## rutile-structured TiO2 with 2 aluminum substituted for titanium and 1 missing oxygen atom per 8 formula units, lowest-energy configuration found, (110) film under -2% biaxial strain, space group Cm, ideal rutile axes with a ≤ b, single domain at 0 K and constant strain
GGA-PBEsol results
remark: the same calculation in r2SCAN+rVV10 missed its lab check; r2SCAN+rVV10 missed a lab check of how strain shifts anatase's soft mode; undoped rutile TiO2 comes out much too soft
field-induced polarization perpendicular to the film at 1 MV/cm, for the softer field polarity: 1.95 μC cm⁻²
dielectric energy storage density under 1 MV/cm perpendicular to the film for the softer field sign: 0.98 J/cm³